m-HfO2, substitutional Ba on the Hf site (BaHf), net spin 0 μB at charge 0 and 1 μB at charge -1
functional: HISS
remark: a lower electronic state was found; one charge is never the lowest (negative U); the carrier changes its orbital on the way; from an extrapolated curve; such barriers missed their lab check, and real ones can be far lower
classical capture barrier from the configuration-coordinate curves (electron capture at charge 0): 0.00 eV